DFT results

Within r2SCAN+rVV10, Na₂Zn₂(C₂O₄)₃·2H₂O (P2₁/c, #14) is found to have an E(VB) − E(VB−1) of 0.00 eV.
NbRb₂CsTe₄ (I4̄2m, #121) was studied in r2SCAN+rVV10, where its E(VB) − E(VB−1) equals 0.07 eV.
Na4TaNb3N8 (R-3m) was studied in DFT (r2SCAN), where its E(VB) − E(VB−1) equals 0.00 eV.
Within r2SCAN+rVV10, C₂₀H₁₇NO₈S₂ (P1, #1) is found to have an E(VB) − E(VB−1) of 0.03 eV.
Within r2SCAN+rVV10, Pt₃Cs₂Se₄ (Fmmm, #69) is found to have an E(VB) − E(VB−1) of 0.32 eV.
Within r2SCAN+rVV10, Nd₂LaK₃Te₆ (C2/m, #12) is found to have an E(VB) − E(VB−1) of 0.00 eV.
In₂AgAsTe₂ (I4̄m2, #119) was studied in r2SCAN+rVV10, where its E(VB) − E(VB−1) equals 0.00 eV.
Within DFT (r2SCAN), NbLa₃O₇ (Cmcm, #63) is found to have an E(VB) − E(VB−1) of 0.03 eV.
Within r2SCAN+rVV10, Ba3ScP3 (P21/c) is found to have an E(VB) − E(VB−1) of 0.00 eV.
Within r2SCAN+rVV10, C₅H₄N₄O (C2/c, #15) is found to have an E(VB) − E(VB−1) of 0.00 eV.
Within DFT (r2SCAN), CaAl2O4 (P21/m) is found to have an E(VB) − E(VB−1) of 0.33 eV.
Within r2SCAN+rVV10, SrSHI (P6₃mc, #186) is found to have an E(VB) − E(VB−1) of 0.00 eV.
In₅La₃S₁₂ (Ia3̄d, #230) was studied in r2SCAN+rVV10, where its E(VB) − E(VB−1) equals 0.00 eV.
Within DFT (r2SCAN), bismuth dioxide (Pmc2₁, #26) is found to have an E(VB) − E(VB−1) of 0.06 eV.
erbium orthovanadate (I4₁/amd, #141) was studied in DFT (r2SCAN), where its E(VB) − E(VB−1) equals 0.08 eV.
SnRb₂Te₃O₁₂ (R3̄m, #166) was studied in DFT (r2SCAN), where its E(VB) − E(VB−1) equals 0.00 eV.
C₁₄H₂₈N₂O₁₂Zn (P1̄, #2) was studied in r2SCAN+rVV10, where its E(VB) − E(VB−1) equals 0.07 eV.
Bi₂Rh₂NbY (Pmn2₁, #31) was studied in DFT (r2SCAN), where its E(VB) − E(VB−1) equals 0.12 eV.
WKRb₂O₃F₃ (Fmm2, #42) was studied in DFT (r2SCAN), where its E(VB) − E(VB−1) equals 0.29 eV.
GaKP₂O₇ (P2₁/c, #14) was studied in DFT (r2SCAN), where its E(VB) − E(VB−1) equals 0.00 eV.
C₁₇H₁₈O₄ (Cc, #9) was studied in r2SCAN+rVV10, where its E(VB) − E(VB−1) equals 0.00 eV.
C₁₀H₄O₂S₂ (P2₁/c, #14) was studied in r2SCAN+rVV10, where its E(VB) − E(VB−1) equals 0.00 eV.
Mo₂DyKO₈ (Pbcn, #60) was studied in DFT (r2SCAN), where its E(VB) − E(VB−1) equals 0.00 eV.
Within DFT (r2SCAN), BaInF5 (C2/c) is found to have an E(VB) − E(VB−1) of 0.04 eV.